DFT results

Task: estimate the HISS + one-dimensional multiphonon theory with HSE06 coupling result for Mn_{Ge} in alpha-germanium (M_tot = 4 μ_B at q = -1, M_tot = 5 μ_B at q = -2) (remark: from an extrapolated curve; other routes probably dominate; such values missed their lab check badly, and real capture can be far faster).
Answer: direct MPE hole capture cross section at 300 K (initial charge -2) 1.1e-21 cm²

Task: estimate the LDA result for polar orthorhombic (Pca21) HfO2 ((011) film at +3% in-plane biaxial strain, single-domain switching, cross-plane oxygen motion through Pbcm) (remark: not checked against measurements).
Answer: switching barrier E_b 155.2 meV per formula unit and half the switched polarization along c 71.5 μC cm⁻²